{"formula": "SrO2", "sg": "Immm", "case": "+1% uniaxial strain along [100]", "xc": "PBEsol", "strain energy [meV per atom]": 0.354, "axial stress under uniaxial loading (tensile positive) [GPa]": 0.829}
{"formula": "CuAl2-type iron digermanide", "case": "biaxial ε_∥ = +2.4%, (110) plane", "xc": "SevenNet-0 (machine-learned potential)", "strain energy [meV per atom]": 3.190, "direction-averaged in-plane stress σ_ip (positive for tension) [GPa]": 0.887}